When the reaction Ru(CH2CHCHCH2)(PhEt)(g) + 32 O3(g) → Ru(s) + 12 CO2(g) + 32 O2(g) + 8 H2O(g) (PhEt: ethylbenzene) is calculated with rev-vdW-DF2 (remark: this method missed its lab check, putting depositions too far uphill), the electronic energy change of the reaction, ΔE is -108.89 eV, the free energy change of the reaction at 200 °C, 1 bar of each gas is -121.50 eV, the free energy change of the reaction at 300 °C, 1 bar of each gas is -124.24 eV and the free energy change of the reaction at 400 °C, 1 bar of each gas is -126.92 eV.